Task: estimate the DFT (r2SCAN) result for hexagonal Zn-Ga-Al compound ZnGa3Al3 (P63/m).
Answer: ⟨q_Bader⟩(Zn) -0.27 e, ⟨q_Bader⟩(Ga) -0.36 e and ⟨q_Bader⟩(Al) 0.45 e